AlSnMn (P42/mmc, No. 131), on the lattice of MnGaAl by PBEsol+DMFT → largest lasting magnetic moment of any d shell in the paramagnetic regime 1.018 Bohr magnetons, largest unscreened (instantaneous) d-shell local moment 2.069 Bohr magnetons, quasiparticle mass enhancement factor m*/m_b 2.468
lead(IV) sulfide (PbS2) (P42/mnm, No. 136) by vdW-DF3-opt2 → wavenumber of the lowest-lying optical phonon at the Brillouin zone centre (negative if imaginary) -88.82 cm^-1
HgP2 (P-3m1, No. 164) by DFT-LDA (remark: doubtful: it relaxed to a cell whose proportions differ from the given one's by over 8%) → K_0 35 GPa
ordered Mg0.25Hg0.125Zn0.625Se (P3m1, No. 156), -1.5% uniaxial strain along [11-20] by SevenNet-0 (machine-learned potential) → wavenumber of the lowest-lying optical phonon at the Brillouin zone centre (negative if imaginary) 15.11 cm^-1
Pb3Mg2S3Se2 (R-3m, No. 166), -2% biaxial strain in the (10-10) plane by HSE → strain component in the direction normal to (10-10) 1.938 %
ScMgNO (P4/mmm, No. 123), -1.2% uniaxial strain along [001] by WC → E_strained − E_unstrained 1.440 meV per atom, uniaxial stress (tension positive) -3.710 GPa
Hg3Te2F2 (I213, No. 199) by GGA-PBEsol → wavenumber of the lowest-lying optical phonon at the Brillouin zone centre (negative if imaginary) 14.59 cm^-1, mean high-frequency relative permittivity 8.560, directionally averaged long-wavelength refractive index 2.926, signed birefringence (n_ε − n_ω) 0.000
W3Al2V (P4/mmm, No. 123) by HSE → K_0 222 GPa
TiV3 (P4/mmm) by GGA-PBEsol → wavenumber of the lowest-lying optical phonon at the Brillouin zone centre (negative if imaginary) 77.45 cm^-1
AgW4 (I4/mmm, No. 139) by HSE (remark: doubtful: it includes the strain energy of another functional's geometry) → formation energy 0.55 eV per atom
ordered Hg0.5Cd0.5Se (Pmc21, No. 26) by GGA-PBEsol → atomic volume 28.5 Å3/atom
CuCaF4 (P21/c, No. 14) by SevenNet-l3i5 (machine-learned potential) → wavenumber of the lowest-lying optical phonon at the Brillouin zone centre (negative if imaginary) 43.94 cm^-1
ZnAgIn2 (Pm, No. 6) by PET-OMAD-S (machine-learned potential) → formation energy 0.01 eV per atom
TaNa2FrO4 (I-42m, No. 121) by r²SCAN → conduction-band effective mass 0.49 m_e
Zn2GeSiSb4 (I-42m) by GGA-PBEsol → elastic stiffness constant C33 80.26 GPa, elastic stiffness constant C44 36.12 GPa, VRH Poisson's ratio 0.285, speed of sound (longitudinal, polycrystalline) 4.100 km s⁻¹, polycrystalline transverse sound velocity 2.248 km s⁻¹, elastic-constant Debye temperature T_D 247.0 K
ordered Mg0.875Zn0.125O (Pmmm, No. 47) by GGA-PBEsol → computed E_g^dir 3.929 eV
Ni2In-type CoMnGe, +3% uniaxial strain along [11-20] by HSE → wavenumber of the lowest-lying optical phonon at the Brillouin zone centre (negative if imaginary) 48.72 cm^-1
Bi2Te3 (R3m) by sX-LDA (remark: doubtful: it includes the strain energy of another functional's geometry) → ΔE (vs. R-3m phase) 19.33 meV per atom
Mo2ZrS8 (C2/m, No. 12) by HSE06+D3(BJ) → formation energy -0.61 eV per atom
Sn2TaSe4Te2 (P3m1) by RPA@r2SCAN → formation energy -0.40 eV per atom
H3SBr (R3m), -3% uniaxial strain along [1-100] by r2SCAN+D4 (remark: doubtful: it relaxed to a cell whose proportions differ from the given one's by over 8%) → E_strained − E_unstrained 0.954 meV per atom, uniaxial stress (tension positive) -0.645 GPa
ordered Cd0.25Zn0.75S0.25Se0.75 (P3m1, No. 156) by HSE → wavenumber of the lowest-lying optical phonon at the Brillouin zone centre (negative if imaginary) 35.84 cm^-1
Sc2GeTe (R3m, No. 160) by r²SCAN (remark: doubtful) → phonon resistivity ρ_ph perpendicular to c at T = 300 K 43.55 μΩ-cm, phonon-limited resistivity along the c axis at 300 K 38.12 μΩ-cm, dimensionless electron–phonon coupling λ_el-ph 0.112, electronic mean free path at T = 300 K 18.34 nm
InGaZnO4 (R3m), at 10 GPa by DFT-LDA → atomic volume 10.8 Å3/atom
cadmium diarsenide (CdAs2) (I4122, No. 98), -0.75% uniaxial strain along [110] by r²SCAN → E_strained − E_unstrained 0.302 meV per atom, uniaxial stress (tension positive) -0.511 GPa
TiCsO6Cl (P312, No. 149), -2.4% biaxial strain in the (0001) plane by PET-OMAD-S (machine-learned potential) → E_strained − E_unstrained 13.90 meV per atom, mean biaxial stress (tension positive) -6.289 GPa
AlAgSiSe4 (I-4, No. 82), +1% uniaxial strain along [001] by MS-B86bl → atomic volume 25.5 Å3/atom
Sr2HfS4 (I4/mmm) by PBEsol+SOC (remark: doubtful) → conduction-band effective mass 0.23 m_e
TiHfSi (P4/nmm, No. 129), +0.8% uniaxial strain along [110] by HSE → atomic volume 17.2 Å3/atom
Cu2AgPS4 (Pmn21, No. 31), +0.8% biaxial strain in the (001) plane by r²SCAN → atomic volume 18.7 Å3/atom
BaPtTe6 (P-1) by r²SCAN → formation energy -0.51 eV per atom
Ru2LaGeP (I4mm, No. 107) by TM → atomic volume 17.5 Å3/atom